{"formula": "gaseous YCp2", "case": "name: bis(cyclopentadienyl)yttrium", "xc": "binary-encounter-Bethe (BEB) theory on G0W0 levels//ωB97X-D3(BJ)", "remark": "not checked against measurements", "rate coefficient for ionization by electron impact (Maxwell–Boltzmann distribution, k_BT_e = 2 eV) [m³/s]": 4.9e-15, "rate coefficient for ionization by electron impact (Maxwell–Boltzmann distribution, k_BT_e = 3 eV) [m³/s]": 1.9e-14, "rate coefficient for ionization by electron impact (Maxwell–Boltzmann distribution, k_BT_e = 5 eV) [m³/s]": 7.1e-14, "rate coefficient for ionization by electron impact (Maxwell–Boltzmann distribution, k_BT_e = 10 eV) [m³/s]": 2.6e-13}